DFT results

Crystal	Case	Functional	Remark	a_iso(¹⁴N) [MHz]	Nitrogen-14 anisotropic hyperfine parameter (A∥ − a)/2 [MHz]	Spin density integrated over the atom's Voronoi cell [electrons]	s-projected spin magnetization within the atom's PAW sphere [electrons]	p-orbital spin population in the atom's PAW sphere [electrons]
2H-aluminum nitride	lithium dopant on an aluminum site next to a carbon dopant on a nitrogen site (LiAl–CN), charge 0, spin 1/2, about Cs symmetry, nucleus: N with 4 Al at 1.88 to 1.92 Å, 3.3 Å from the atom with the most spin, mean of 2 alike	HSE06	this charge is never the stable one	4.26	1.84	0.032	0.002	0.023